Calculated properties

r2SCAN+rVV10 run on C6H16MgO8 (space group P21/c) finished: elastic stiffness constant C44 = 10.2 GPa, elastic stiffness constant C55 = 6.2 GPa, elastic stiffness constant C66 = 3.0 GPa, elastic stiffness constant C15 = 0.1 GPa, elastic stiffness constant C25 = -0.3 GPa, elastic stiffness constant C35 = 13.5 GPa
r2SCAN meta-GGA run on HfRu2IrB (space group No. 123) finished: elastic stiffness constant C11 = 550 GPa, elastic stiffness constant C12 = 121 GPa, elastic stiffness constant C13 = 127 GPa, elastic stiffness constant C33 = 596 GPa, elastic stiffness constant C44 = 143 GPa, elastic stiffness constant C66 = 144 GPa
r2SCAN+U run on Fe2Mo2O7(SeO3)2·H2O (space group No. 15) finished: elastic stiffness constant C44 = 27.8 GPa, elastic stiffness constant C55 = 40.4 GPa, elastic stiffness constant C66 = 16.6 GPa, elastic stiffness constant C15 = 1.5 GPa, elastic stiffness constant C25 = 3.4 GPa, elastic stiffness constant C35 = 14.5 GPa
r2SCAN+rVV10 run on ThSe2I2 (space group No. 12) finished: elastic stiffness constant C11 = 26.8 GPa, elastic stiffness constant C12 = 14.6 GPa, elastic stiffness constant C13 = 4.8 GPa, elastic stiffness constant C22 = 37.4 GPa, elastic stiffness constant C23 = 10.0 GPa, elastic stiffness constant C33 = 18.8 GPa
r2SCAN+rVV10 run on Zn2(O2)F4 (space group No. 12) finished: elastic stiffness constant C11 = 106 GPa, elastic stiffness constant C12 = 41.5 GPa, elastic stiffness constant C13 = 15.4 GPa, elastic stiffness constant C22 = 104 GPa, elastic stiffness constant C23 = 17.3 GPa, elastic stiffness constant C33 = 26.1 GPa
r2SCAN meta-GGA run on La3YGe2 (space group No. 71) finished: elastic stiffness constant C11 = 89.2 GPa, elastic stiffness constant C12 = 29.0 GPa, elastic stiffness constant C13 = 27.5 GPa, elastic stiffness constant C22 = 90.1 GPa, elastic stiffness constant C23 = 41.3 GPa, elastic stiffness constant C33 = 121 GPa
r2SCAN meta-GGA run on K2UGeO6 (space group No. 84) finished: elastic stiffness constant C11 = 116 GPa, elastic stiffness constant C12 = 45.5 GPa, elastic stiffness constant C13 = 43.1 GPa, elastic stiffness constant C33 = 86.3 GPa, elastic stiffness constant C44 = 24.2 GPa, elastic stiffness constant C66 = 43.5 GPa
r2SCAN meta-GGA run on Hf2ZrSi (space group No. 63) finished: elastic stiffness constant C44 = 60.7 GPa, elastic stiffness constant C55 = 95.2 GPa, elastic stiffness constant C66 = 66.2 GPa